First-principles data

* ordered CdS₀.₂Se₀.₂Te₀.₆ (space group R3m, No. 160), in the Hg₅SSeTe₃ lattice: r²SCAN (remark: without LO-TO splitting) ω$_{max}$(Γ) 265 cm^-1